According to r²SCAN, Cu1 Ge1 P1 Zr1 in P4/nmm, tetragonal has a density of 6.834 g/cm³, a mean distance to the nearest neighbour of 2.534 Å, a lattice constant a of 3.636 Å, a lattice constant c of 9.499 Å and a mean distance from Ge to its 8 nearest neighbours of 2.718 Å.
At the r²SCAN level, ordered RuSi$_{0.5}$Ge$_{0.5}$ in P$\bar{3}$m1, trigonal ((3,3) superlattice) shows a density of 9.647 g/cm³, a mean distance to the nearest neighbour of 2.514 Å, a lattice constant a of 4.187 Å, a lattice constant c of 10.30 Å, a mean distance from Si to its 8 nearest neighbours of 2.543 Å and a mean distance from Ge to its 8 nearest neighbours of 2.593 Å.